First-principles data

Within DFT-r2SCAN, Zn2Sn (Cmcm) is found to have a field gradient Vzz (Sn) of -7.49 ×10²¹ V/m² and a field gradient's asymmetry (Sn) of 0.46.
Within r²SCAN+U, Mn$_{2}$P$_{4}$O$_{13}$ (C222$_{1}$, #20) is found to have a field gradient Vzz (Mn) of -2.64 ×10²¹ V/m², a field gradient's asymmetry (Mn) of 0.30, a quadrupole coupling size (Mn) of 21.1 MHz and a highest NQR line (Mn) of 6.22 MHz.
Within DFT-r2SCAN, CaYON (P4/mmm, #123) is found to have a field gradient Vzz (Ca) of -3.35 ×10²¹ V/m², a field gradient's asymmetry (Ca) of 0.00, a quadrupole coupling size (Ca) of 3.31 MHz, a highest NQR line (Ca) of 0.709 MHz, a field gradient Vzz (Y) of 10.3 ×10²¹ V/m² and a field gradient's asymmetry (Y) of 0.00.
Ba$_{3}$Pd$_{2}$ (R-3c, #167) was studied in DFT-r2SCAN, where its field gradient Vzz (Ba) equals 6.30 ×10²¹ V/m², its field gradient's asymmetry (Ba) equals 0.84, its quadrupole coupling size (Ba) equals 36.0 MHz, its highest NQR line (Ba) equals 20.0 MHz, its field gradient Vzz (Pd) equals -2.00 ×10²¹ V/m² and its field gradient's asymmetry (Pd) equals 0.00.